Simulation summary

Compound, Space group, System, Functional, Result
Li4HF3, Pm-3m, "neutral F vacancy, 32-atom cell", PBEsol+D3(BJ), net spin magnetization integrated over the cell 1 μB; maximum local spin moment 0.112 μB
In7NiSe8, No. 8, pair in the middle configuration, r2SCAN+rVV10, minimum Ni–Ni separation 4.012 Å